DFT results

crystal & symmetry & system & functional & remark & result \\
\hline
gas-phase dissociative electron attachment e⁻ + MoCp(CO) → Mo(CO)⁻ + Cp & - & - & PBE0-D3(BJ)//ωB97X-D3(BJ) & not checked against measurements; a ground state's spin is unsure & Eth (thermochemical, 0 K) 3.24 eV \\
pristine NiAl(110) & - & surface Ni atom (bonded to 6 Al and 3 Ni, and to N of the adsorbate; 0.1 Å below the adsorbate-free surface's top heavy atom; one of 2 alike) beside intact adsorbed NO, coverage 1.08 per nm² & r²SCAN ΔSCF on r²SCAN+rVV10 geometries & its lab check passed, but had no case like this & Ni 2p3/2 BE (vs. EF, one-point calibration to experiment) 852.73 eV; Ni 2p3/2 binding energy shift relative to the substrate peak -0.14 eV; initial-state contribution to the Ni 2p3/2 core-level shift relative to the substrate peak -0.01 eV; final-state term of ΔEB(Ni 2p3/2) relative to the substrate peak -0.13 eV \\
dried a-SiO2 slab with a free OH coverage of 1.4 nm⁻² and strained Si exposed at the surface & - & Si atom (bonded to 3 C and N) of intact adsorbed SiMe3(NMe2), coverage 0.69 per nm² & PBEsol ΔSCF on r²SCAN+rVV10 geometries & not checked against measurements; one small patch, and a learned potential made the glass; the surface is metastable, as it has a lower form & Si 2p3/2 core-level shift relative to Si bonded to N and 3 C in gas-phase SiMe3(NMe2) 1.17 eV \\
the transition state of the gas-phase silylation PtCl2(CO)2 + SiH4 → Pt(SiH3)Cl(CO)2 + HCl & - & singlet path, step 2 of 2 & ωB97X-D3(BJ) & - & H–Cl distance (bond formed in the reaction) 1.73 Å; MBO(H–Cl) for the bond formed during the reaction 0.39 \\
the reaction CHCHCHC* → CHCHC* + CH* on Ru(10-11) & - & - & RPBE//rev-vdW-DF2 & not checked against measurements & reaction energy at infinite separation of the adsorbed species -0.47 eV \\
tBuNH2 adsorbed on bare α-Al2O3(0001) & - & coverage 0.73 per nm², intact & r²SCAN+rVV10 & - & adsorption energy (negative if bound) -2.23 eV \\
[MoCl(H2O)5]2+ = [MoCl(OH)(H2O)4]+ + H+ (aqueous) & - & - & PBE0-D3(BJ)/SMD//B3LYP-D4 with no outer waters and a literature proton hydration energy & the same calculation in ωB97M-V/SMD missed its lab check; the method's mean absolute error on like measurements is 4.1 log units & pKa (25 °C) 1.4 \\
H-covered Si0.5Ge0.5(001)-2×1, coherently strained to Si (−2.0% in-plane strain) & - & reaction Ge2H6(g) + H* → GeH3* + GeH4(g) (exchange with a surface group; the molecule's Ge atom gives one of its own H atoms to the leaving group, and takes the surface's) at a surface Si atom, 2.36 nm² cell & rev-vdW-DF2//r²SCAN+rVV10 & not checked against measurements; one random arrangement of the alloy & binding energy before reaction (negative if bound) -0.34 eV; E_rxn (separated products vs. separated reactants) -0.17 eV; energy of the adsorbed products relative to the separated reactants, before desorption -0.31 eV; desorption energy of the volatile product 0.14 eV \\
rock salt GaN with In on 41.7% of the cation sites & - & stress-free, one quasi-random Ga28In20N48 cell & HSE06 on r²SCAN+rVV10 geometries & this method missed its lab check & calculated energy band gap (counting any defect levels) 1.89 eV \\
Ta(110) with adsorbed O2 and no other surface species or termination layer & - & coverage 0.81 per nm², reacted: split into 2 × O (on Ta), 1 O-O bond opened & vdW-DF2 & the same calculation in r2SCAN+rVV10 missed its lab check & E_ads for reactive adsorption from the gas phase (negative if exothermic) -10.12 eV \\
gaseous HfCl(OMe) & - & name: chloro(methoxo)hafnium & ωB97X-D3(BJ) & - & zero point energy (ZPE) 1.162 eV; lowest harmonic wavenumber ν̃_min 21 cm⁻¹; ω_max (harmonic) 3131 cm⁻¹ \\
magnesium monoxide (MgO) & No. 225 & primary Mg recoil, bonded to 6 O, 184-atom cell at 0 K, kicked along [-0.03 0.87 1], 41° from pointing at a bonded neighbour, on a line that passes 0.2 Å from the Mg atom 3.0 Å ahead & r²SCAN molecular dynamics & - & maximum displacement of the primary knock-on atom after a recoil of 11.9 eV 1.35 Å; maximum displacement of the primary knock-on atom after a recoil of 17.2 eV 1.64 Å; maximum displacement of the primary knock-on atom after a recoil of 20.6 eV 1.79 Å; maximum displacement of the primary knock-on atom after a recoil of 24.8 eV 1.92 Å; maximum displacement of the primary knock-on atom after a recoil of 29.7 eV 2.03 Å; maximum displacement of the primary knock-on atom after a recoil of 35.7 eV 2.90 Å \\
gas-phase dissociative ionization e⁻ + TiCpBr3 → TiCpBr2 + Br⁺ + 2 e⁻ & - & - & PBE0-D3(BJ)//ωB97X-D3(BJ) & not checked against measurements & Eth (thermochemical, 0 K) 14.67 eV \\
amorphous phase of InGaZnO4 (3 K/ps quench) & - & O atom (neighbours Ga at 1.81 Å (which has 4 O), Zn at 1.90 Å (4 O), In at 2.08 Å (4 O); 2.91 Å from the defect) at interstitial H (charge -1; as H on metal; nearest metals In at 1.8 Å, Ga at 2.7 Å, Zn at 2.9 Å, Ga at 2.9 Å and In at 2.9 Å) & r²SCAN ΔSCF & not checked against measurements; a learned potential made the glass; usually not the lowest form at this charge; includes a lasting rearrangement of the glass; without the cell's charged background, about 0.2 eV higher per unit of positive charge & O 1s core-level shift (CLS) from the mean O binding energy in the pristine film 0.12 eV \\
gaseous NiCpF⁺ & - & doublet, cation of: (cyclopentadienyl)fluoronickel & r²SCAN-D4//ωB97X-D3(BJ) & - & ΔE_elec (quartet − doublet) 0.68 eV \\
cubic rocksalt (B1) AlN with calcium and tantalum substituting 25% and 12.5% of the cations, respectively & - & stress-free, one quasi-random Al30Ca12Ta6N48 cell & r²SCAN+rVV10 & - & ECN(N) 4.0; average first-shell bond length of N 2.024 Å \\
a-Si3N4 with 4.3 NH2/nm² and 4.3 NH/nm² & - & reaction N-H* + Ru(tmm)(CO)3 → N-Ru(CO)3(tmm·H)* (Ru(tmm)(CO)3 = tricarbonyl(trimethylenemethane)ruthenium) at a full inhibitor layer of butylamine (bound by BuNH2 → C4H11N*; 1.7 per nm²), 1.16 nm² cell & r²SCAN+rVV10 & not checked against measurements; a higher saddle may lie on the way; an unconfirmed saddle; its edge-sharing tetrahedra may be unusually reactive; one patch of a glass that a learned potential made; the slab has a lower form & ETS − E(separated reactants) 0.50 eV; ΔE‡ (from the adsorbed state) 1.28 eV; shift of the transition-state energy by the inhibitor, inhibited less uninhibited surface, each at its best site 0.12 eV \\
loss of one H atom from adsorbed CH3CH2OH to the Mo(110) surface, leaving CH2CH2OH* and H* & - & - & RPBE//rev-vdW-DF2 & - & reaction barrier measured from the adsorbed reactant 0.92 eV; transition-state energy relative to the gas-phase reactant 0.78 eV \\
aluminium (Al) & No. 225 & Mn substituting for Al at the unstable stacking fault for 1/6[11-2] slip on (111) & PBEsol on r²SCAN geometries & not checked against measurements; this method finds another magnetic state & E_seg at the site nearest the fault plane, negative for binding 0.138 eV; ΔE_seg (most favorable site near the fault, negative = segregation favored) -0.012 eV \\
reaction Ru(dmbd)(CO)3* → Ru(CO)3* + dmbd* on Ru/Si-terminated CsCl-type RuSi(110) & - & dmbd: 2,3-dimethylbutadiene & harmonic transition-state theory on r²SCAN+rVV10//rev-vdW-DF2 & the same calculation in rev-vdW-DF2 missed its lab check on barriers; the path may rise further; only an estimate, as no saddle converged & log10(kf/s⁻¹) at 200 °C 5.8; log10(kf/s⁻¹) at 300 °C 6.9; log10(kf/s⁻¹) at 400 °C 7.6; log10 of the reverse rate coefficient in s⁻¹ per surface site at 300 °C, for unit coverages of the reacting species -7.5; log10 of the reaction probability per gas-surface collision at 300 °C -2.2 \\
tetraboron carbide (B4C) & No. 8 & Ta(i) defect & DD-RSH-CAM & a lower state may be missing; spin-orbit coupling matters here, and is left out; less sure for a partly filled d or f shell; this method missed its lab check & transition level ε(+1/+3) measured from the VBM 1.02 eV; transition level ε(+1/+3) measured down from the CBM 3.00 eV; transition level ε(-1/+1) measured from the VBM 2.42 eV; transition level ε(-1/+1) measured down from the CBM 1.60 eV; transition level ε(-3/-1) measured from the VBM 3.17 eV; transition level ε(-3/-1) measured down from the CBM 0.85 eV \\
the reaction SiF2CH3* → CH3* + SiF2* on Ni-terminated δ-Ni2Si(100) (axes b < a < c) & - & - & rev-vdW-DF2 & this method missed its lab check; no saddle was found on the path & E_max(proposed path) − E(adsorbed reactant) 0.51 eV \\
Al(N(CH3)2)2I adsorbed on Al-terminated γ-TiAl(110) & - & - & RPBE//rev-vdW-DF2 & the same calculation in rev-vdW-DF2 missed its lab check on binding energies & adsorption free energy in the harmonic approximation at 200 °C and 10 Pa 0.23 eV; adsorption free energy in the harmonic approximation at 300 °C and 10 Pa 0.55 eV; adsorption free energy in the harmonic approximation at 400 °C and 10 Pa 0.88 eV \\
the aqueous half-reaction [SbF(OH)5]⁻ + 2 H⁺ + 2 e⁻ ⇌ [SbF(OH)3]⁻ + 2 H2O & - & - & LC-ωPBE-D3(BJ)/SMD//B3LYP-D4 with no outer waters & the same calculation in ωB97M-V/SMD missed its lab check; the method's mean absolute error on like measurements is 0.44 V & standard half-cell reduction potential versus SHE 0.39 V \\
W & Im-3m & free-standing 0.67 nm thick (110) film, 3 atomic layers, with 7 O atoms/nm² adsorbed in an ordered layer on the top face, 300 K, current along [1-1-1] & DFT (r2SCAN) & not checked against measurements & ballistic conductance per unit width G/W 7.71 G₀/nm; G_ballistic/A 0.888 ×10¹⁵ S/m²; per-area ballistic conductance ratio (G/A)/(G/A)_bulk 1.06; conductivity ratio σ/σ_bulk assuming equal, constant relaxation times 0.613; ballistic conductance normalized to the clean-film value in the same crystallographic direction 0.661 \\
amorphous In2O3 & - & O atom (neighbours In at 2.07 Å (which has 4 O), In at 2.11 Å (5 O), In at 2.17 Å (6 O); 2.59 Å from the defect) at an O vacancy holding one H (charge +1; as H on metal; the missing O was bonded to 3 In; nearest metals In at 1.9 Å, In at 2.3 Å, In at 2.4 Å, In at 3.4 Å and In at 4.0 Å) & HSE06 on r²SCAN geometries & such values missed their lab check; a learned potential made the glass & ¹⁷O quadrupole coupling constant (C_Q) 6.27 MHz; asymmetry parameter η of the electric field gradient tensor 0.58 \\
amorphous phase of In-Ga-Zn-O with 4:1:1 cation stoichiometry & - & In atom (bonded to 5 O; 2.61 Å from the defect) at an O vacancy holding two H (charge +2; as one H on metal and a hydroxyl; the missing O was bonded to 3 In and 1 Ga; nearest metals In at 2.2 Å, In at 2.2 Å, In at 2.3 Å, Ga at 2.4 Å and In at 3.1 Å) & DFT (r2SCAN) & not checked against measurements; a learned potential made the glass; without the cell's charged background, about 0.2 eV higher per unit of positive charge; with the core hole its sign may differ & initial-state indium 1s core-electron binding energy minus its mean value in the film without defects 0.08 eV; initial-state In 1s core-level binding energy shift relative to the same atom in the defect-free structure 0.29 eV \\
gaseous RuMeCl3⁺ & - & doublet, cation of: trichloro(methyl)ruthenium & r²SCAN-D4//ωB97X-D3(BJ) & - & ΔE_elec (quartet − doublet) 0.02 eV \\
polar o-ZrO2 co-doped on the cation sublattice with Y (3.12%) and Ta (3.12%) & - & stress-free, one quasi-random Zr30YTaO64 cell, uniform polarization reversal with the polar and spacer layers swapping roles & DFT-PBEsol & not checked against measurements & E_reversed − E_initial (dopants fixed in place) 0.0 meV per formula unit; c-axis spontaneous polarization, half the polarization change on switching 54.0 μC/cm2 \\
gaseous RhO2 & - & name: rhodium dioxide & B2GP-PLYP-D3(BJ)//ωB97X-D3(BJ) & not checked against measurements; the double hybrid and the other functionals disagree & vertical IP 11.43 eV; adiabatic ionisation potential (AIP) 11.36 eV \\
hydroxylated wurtzite ZnO(0001), with 5.6 bridging OH per nm² & - & surface O atom (bonded to H and 2 Zn; donating an H bond to O; 0.1 Å above the adsorbate-free surface's top heavy atom) beside intact adsorbed MeOH, coverage 0.92 per nm² & r²SCAN ΔSCF on r²SCAN+rVV10 geometries & the slab has an unscreened polarization field; the slab's own field lowers the top's lines by roughly 0.2 eV against the substrate's; a bond of the surface opens & O 1s XPS peak position on a binding-energy scale zeroed at the adsorbate-free surface's vacuum level and calibrated with one measured line 533.94 eV; O 1s binding energy shift relative to the substrate peak 0.67 eV; initial-state contribution to the O 1s core-level shift relative to the substrate peak -0.26 eV \\
second intermediate in the aqueous cleavage of the In-O bond of In(OH)2(H2O)-OZn(OH)(H2O)2 (a cluster model of an oxide of In, Ga, Zn or Sn, such as IGZO or ITO) by H3PO4 & - & 3 further explicit waters, etchant at 1 mol/L, a path on which the metal first binds the new group; at this point: with the bond whole and a new group other than water on the metal & ωB97M-V/SMD//B3LYP-D4 & - & In(central)–O(leaving) Wiberg index 0.22; net atomic charge of the indium centre from intrinsic atomic orbitals 1.57 e; q_IAO(leaving O) -0.79 e \\